Computed values

non-crystalline Na2Si2O5, reaction Na-O + H2O → Na-OH + H-O of one molecule with one Na-O bond, at one 2.23 Å bond picked as typical, with the attacked Na bonded to 5 O, and the leaving O to 1 Si and 3 Na at angles of 97°, 97° and 134° to the bond, in the product | r2SCAN+rVV10 (remark: a learned potential made the glass; other bonds change too; the attacked bond doesn't fully break) | separation between the Na under attack and the departing O: 2.41 Å | Na–O distance (attacked atom to the molecule's O): 2.24 Å | O(molecule)–H(transferred) distance: 4.06 Å | internuclear distance r from the migrating H to the leaving-group O: 0.97 Å